InGaNAs in P3m1
functional: PET-MAD-S 1.6 (machine-learned potential)
shear modulus (Hill average): 21.23 GPa
Young's modulus (Hill average): 58.40 GPa
elastic constant C11: 84.27 GPa
elastic constant C12: 60.81 GPa
elastic constant C13: 71.49 GPa
elastic constant C33: 179.6 GPa